r²SCAN ΔSCF on HSE06 geometries predicts that an O atom (bonded to 2 Si at 1.60 to 1.61 Å with an angle of 150°; 2.4 Å from the defect's centre; 6.4 Å into the amorphous SiO2 from the interface) at an O vacancy (charge 0; 5.9 Å into the amorphous SiO2 from the interface) in a stack of a-Al2O3/a-SiO2 stack (remark: atoms' shifts narrowly missed their lab check; one small model of the interface) has an O 1s chemical shift relative to the same atom in the absence of the defect of -0.27 eV. HSE06 ΔSCF on r²SCAN geometries predicts that an O atom (neighbours Ga at 1.89 Å (which has 4 O), Ga at 1.94 Å (4 O), Zn at 2.03 Å (4 O), Zn at 2.10 Å (5 O)) in low-density a-InGaZnO4 (ρ = 5.24 g/cm³) (defect-free, quenched sample 2) (remark: not checked against measurements; a learned potential made the glass) has an O 1s binding energy relative to the average for oxygen in the defect-free film of 0.80 eV. LAK ΔSCF on r²SCAN geometries predicts that an O atom (of a hydroxyl; neighbours In at 2.24 Å (which has 5 O), In at 2.33 Å (6 O), In at 2.37 Å (6 O), Zn at 2.49 Å (5 O); H at 0.972 Å; 0.97 Å from the defect) at interstitial H (charge +1; as a hydroxyl; nearest metals Zn at 2.5 Å, In at 2.7 Å, Zn at 2.7 Å, In at 2.8 Å and Zn at 2.8 Å) in amorphous In-Ga-Zn oxide (In:Ga:Zn = 3:1:1) (remark: a learned potential made the glass; without the cell's charged background, about 0.2 eV higher per unit of positive charge) has an O 1s binding energy relative to the average for oxygen in the defect-free film of 1.29 eV. PBEsol ΔSCF on r²SCAN+rVV10 geometries predicts that an O atom (bonded to 3 Cu of the surface) of reacted N2O (split into N2 (on Cu) and O (on Cu)) on bare Cu(111) surface (coverage 1.14 per nm²) (remark: not checked against measurements; other products may be lower) has an O 1s binding energy shift relative to O bonded to N in gas-phase N2O (work function of the adsorbate-free surface added) of -7.84 eV.